1. Na$_2$Ga$_2$O$_2$SSe [Pm, #6], biaxial ε$_∥$ = -2%, (001) plane: r²SCAN longest distance from Na to its first shell of neighbours 2.365 Å, strain normal to the (001) plane 1.801 %